Na$_4$Cl$_3$Br (I4/mmm); MACE-MPA-0+D3(BJ) (machine-learned potential); formation energy per atom -1.98 eV per atom
Cs2AgCoF6 (Fm-3m); DFT-PBEsol; formation energy per atom -2.07 eV per atom
TaWAl (P-6m2); DFT-r2SCAN; formation energy per atom 0.19 eV per atom
W$_3$NbS$_4$Te$_4$ (Pm); DFT-PBEsol (remark: doubtful: it includes the strain energy of another functional's geometry); formation energy per atom -0.46 eV per atom
Si$_7$C$_4$Ge$_3$ (Cm); PET-OMAD-S (machine-learned potential); formation energy per atom 0.14 eV per atom
Al2TeSe (P3m1); MACE-MPA-0+D3(BJ) (machine-learned potential); formation energy per atom -0.45 eV per atom
Sn$_3$As$_4$ (P6$_3$/m); DFT-PBE; formation energy per atom 0.15 eV per atom
Hf$_3$Mo$_3$CN$_5$ (P2/m); DFT-PBEsol; formation energy per atom -1.06 eV per atom
BaTiF$_6$ (P2/m); DFT-PBE; formation energy per atom -3.20 eV per atom
AgPbLaTeO$_6$ (F-43m); MACE-MPA-0 (machine-learned potential); formation energy per atom -1.51 eV per atom
MoAl$_2$B$_2$ (Imm2); DFT (LDA) (remark: doubtful: it includes the strain energy of another functional's geometry); formation energy per atom 0.01 eV per atom
Mg2TiSiO6 (R3); DFT-PBEsol (remark: doubtful: it includes the strain energy of another functional's geometry); formation energy per atom -2.87 eV per atom
GaAlB2N4 (Pmm2); rVV10; formation energy per atom -0.69 eV per atom
WCu (R-3m); DFT-r2SCAN (remark: doubtful: it includes the strain energy of another functional's geometry); formation energy per atom 0.47 eV per atom
SnMoS$_4$ (P-6m2); RPBE (remark: doubtful: it includes the strain energy of another functional's geometry); formation energy per atom -0.27 eV per atom
Ga$_3$Al$_4$As$_7$ (R3m), ordered R3m structure with 29% unlike-atom pairs; r²SCAN+rVV10 (remark: doubtful: it includes the strain energy of another functional's geometry); formation energy per atom -0.52 eV per atom
Pb2ZrTaO6 (P4/mmm); DFT-PBEsol; formation energy per atom -2.31 eV per atom
Sc$_2$TaNbO$_8$ (P2); DFT-PBE (remark: doubtful: it includes the strain energy of another functional's geometry); formation energy per atom -3.14 eV per atom
PbGeSi14 (P-4m2); PW91 (remark: doubtful: it includes the strain energy of another functional's geometry); formation energy per atom 0.10 eV per atom
CuNbO$_3$ (Cc); DFT-r2SCAN; formation energy per atom -2.15 eV per atom
TaNi2 (I4/mmm); DFT-PBEsol (remark: doubtful: it includes the strain energy of another functional's geometry); formation energy per atom -0.34 eV per atom
InAlO3 (Pm-3m); PBE+D3(BJ); formation energy per atom -1.94 eV per atom
Nb$_2$WCrN$_2$ (P4mm); DFT-PBE; formation energy per atom -0.78 eV per atom
CdZnS$_2$ (P-4m2); PBEsol+D3(BJ); formation energy per atom -0.75 eV per atom